Computed values

## Mn2PdO4 in P21/c, #14
r2SCAN+rVV10 results
ρ_calc: 6.38 g/cm^3
decomposition energy (negative if stable): 155 meV/atom
cohesive energy: 4.88 eV atom⁻¹